First-principles data

Within HSE06 hybrid DFT, LaZnGa in P4/nmm is found to have a bulk modulus B0 of 51 GPa.
Within EAM (force field), Ta2W5 in R-3m is found to have a bulk modulus B0 of 273 GPa.
Within PET-OMAD-S (machine-learned potential), CuAl2Se4 in I-42m is found to have a bulk modulus B0 of 41 GPa.
Within DFT (PBEsol), Ca3Hf2ZrSb6 in Cm is found to have a bulk modulus B0 of 59 GPa.
Within SevenNet-0+D3(BJ) (machine-learned potential), Sn2GeSiO8 in C2/m is found to have a bulk modulus B0 of 229 GPa.
Cd4MgSe2Te3 in R3m was studied in DFT (PBEsol), where its bulk modulus B0 equals 44 GPa.
Au2Ag in Immm was studied in r2SCAN meta-GGA, where its bulk modulus B0 equals 137 GPa.
Ta2NiSi2 in Immm was studied in SevenNet-0 (machine-learned potential), where its bulk modulus B0 equals 211 GPa.
RbIrS2 in R-3m was studied in MACE-MPA-0+D3(BJ) (machine-learned potential), where its bulk modulus B0 equals 71 GPa.
MoNbV4 in F-43m was studied in PET-OMat-S (machine-learned potential), where its bulk modulus B0 equals 194 GPa.
Within SevenNet-0 (machine-learned potential), BaCaZnSb2 in Cmc21 is found to have a bulk modulus B0 of 31 GPa.
Within DFT (PBEsol), InGa3AsSb3 in Cm is found to have a bulk modulus B0 of 60 GPa.
Within DFT (PBEsol), Y2SnTe4 in C2/m is found to have a bulk modulus B0 of 32 GPa.
Sc3CdGa2 in P4/mmm was studied in HSE06 hybrid DFT, where its bulk modulus B0 equals 79 GPa.
Within DFT (PBEsol), Nb5Ta in C2/m is found to have a bulk modulus B0 of 187 GPa.
Ba2TiSnSe6 in Fm-3m was studied in DFT (PBEsol), where its bulk modulus B0 equals 54 GPa.